{"compound": "Ta4V4GaGe3", "space_group": "P2/m", "method": "DFT-PBEsol", "formation enthalpy [eV atom⁻¹]": -0.29}
{"compound": "tetragonal HfTiMoCu", "space_group": "P4mm", "method": "DFT-PBEsol", "formation enthalpy [eV atom⁻¹]": -0.13}
{"compound": "orthorhombic CaSn2S4", "space_group": "Ama2", "method": "rSCAN", "formation enthalpy [eV atom⁻¹]": -0.99}
{"compound": "monoclinic Na2ScSbSe4", "space_group": "P2/m", "method": "DFT-r2SCAN", "formation enthalpy [eV atom⁻¹]": -1.28}
{"compound": "orthorhombic Ag6ZrSnSe8", "space_group": "Amm2", "method": "DFT (LDA)", "remark": "doubtful: it includes the strain energy of another functional's geometry", "formation enthalpy [eV atom⁻¹]": -0.22}
{"compound": "monoclinic AuAlSeS", "space_group": "Cm", "method": "r2SCAN+SOC", "formation enthalpy [eV atom⁻¹]": -0.73}
{"compound": "monoclinic Pb4CdSeSTe3", "space_group": "Cm", "method": "revTPSS", "remark": "doubtful: it includes the strain energy of another functional's geometry", "formation enthalpy [eV atom⁻¹]": -0.41}
{"compound": "BaLaPd2Sb2", "space_group": "P-3m1", "method": "r2SCAN+SOC", "remark": "doubtful: it includes the strain energy of another functional's geometry", "formation enthalpy [eV atom⁻¹]": -1.17}
{"compound": "monoclinic Li10CuAgO8", "space_group": "C2/m", "method": "DFT-HSE06", "formation enthalpy [eV atom⁻¹]": -1.56}
{"compound": "triclinic Cd8O2Se5S", "space_group": "P1", "method": "DFT-PBEsol", "formation enthalpy [eV atom⁻¹]": -0.66}
{"compound": "monoclinic K2PdSSe", "space_group": "Cm", "method": "DFT (LDA)", "remark": "doubtful: it includes the strain energy of another functional's geometry", "formation enthalpy [eV atom⁻¹]": -1.03}
{"compound": "monoclinic ordered Al2Se1.5S0.5Te", "space_group": "Cm", "method": "DFT-HSE06", "formation enthalpy [eV atom⁻¹]": -0.91}
{"compound": "orthorhombic TiNb3Al6Pt6", "space_group": "Pmm2", "method": "DFT-r2SCAN", "formation enthalpy [eV atom⁻¹]": -0.67}
{"compound": "CoNiSi4", "space_group": "Pmmn", "method": "DFT-r2SCAN", "formation enthalpy [eV atom⁻¹]": -0.43}
{"compound": "monoclinic ordered Al2Te2.5S0.5", "space_group": "Cm", "method": "r2SCAN+D4", "remark": "doubtful: it includes the strain energy of another functional's geometry", "formation enthalpy [eV atom⁻¹]": -0.64}
{"compound": "rhombohedral Y2Se3", "space_group": "R-3c", "method": "DFT-HSE06", "formation enthalpy [eV atom⁻¹]": -2.15}
{"compound": "monoclinic ordered Ta0.5Nb0.5MoAs4", "space_group": "Pm", "method": "rSCAN", "remark": "doubtful: it includes the strain energy of another functional's geometry", "formation enthalpy [eV atom⁻¹]": -0.42}
{"compound": "rhombohedral Ag5Sn", "space_group": "R32", "method": "r2SCAN+SOC", "remark": "doubtful: it includes the strain energy of another functional's geometry", "formation enthalpy [eV atom⁻¹]": 0.01}
{"compound": "tetragonal Cu2TlAlS4", "space_group": "I-4", "method": "DFT-PBEsol", "formation enthalpy [eV atom⁻¹]": -0.53}
{"compound": "La6Ag2Zn", "space_group": "P-3m1", "method": "DFT-r2SCAN", "formation enthalpy [eV atom⁻¹]": -0.14}
{"compound": "monoclinic CuAg3Cd2Sn2Se8", "space_group": "C2", "method": "PET-OMat-S (machine-learned potential)", "formation enthalpy [eV atom⁻¹]": -0.35}
{"compound": "fergusonite LaNbO4", "space_group": "C2/c", "method": "SevenNet-l3i5 (machine-learned potential)", "remark": "doubtful", "formation enthalpy [eV atom⁻¹]": -3.10}
{"compound": "monoclinic ordered Cd0.75Zn0.25Te0.5Se0.5", "space_group": "C2", "method": "vdW-DF-cx", "formation enthalpy [eV atom⁻¹]": -0.43}
{"compound": "orthorhombic CaPtAl", "space_group": "Pbcm", "method": "BEEF-vdW", "remark": "doubtful: it includes the strain energy of another functional's geometry", "formation enthalpy [eV atom⁻¹]": -0.91}
{"compound": "orthorhombic W2AlGe3", "space_group": "Amm2", "method": "PET-OMAD-S (machine-learned potential)", "formation enthalpy [eV atom⁻¹]": -0.06}
{"compound": "Li4ScIn3Te8", "space_group": "C2/m", "method": "MS0", "remark": "doubtful: it includes the strain energy of another functional's geometry", "formation enthalpy [eV atom⁻¹]": -0.71}
{"compound": "orthorhombic ordered MoAs0.5P0.5", "space_group": "Pmc21", "method": "DFT-HSE06", "formation enthalpy [eV atom⁻¹]": -0.45}
{"compound": "LiScPdSn", "space_group": "F-43m", "method": "PET-OMAD-S (machine-learned potential)", "formation enthalpy [eV atom⁻¹]": -0.82}
{"compound": "monoclinic Cs2Tl3I4Br", "space_group": "C2/m", "method": "optB88-vdW", "remark": "doubtful: it includes the strain energy of another functional's geometry", "formation enthalpy [eV atom⁻¹]": -1.44}
{"compound": "monoclinic ordered ZnGa1.5Al1.25In0.25", "space_group": "C2/m", "method": "DFT-HSE06", "remark": "doubtful: it includes the strain energy of another functional's geometry", "formation enthalpy [eV atom⁻¹]": 0.09}
{"compound": "orthorhombic Zr6N2O", "space_group": "Pnnm", "method": "DFT (LDA)", "remark": "doubtful: it includes the strain energy of another functional's geometry", "formation enthalpy [eV atom⁻¹]": -1.71}
{"compound": "rhombohedral BaB2GeO6", "space_group": "R-3", "method": "DFT-r2SCAN", "formation enthalpy [eV atom⁻¹]": -2.57}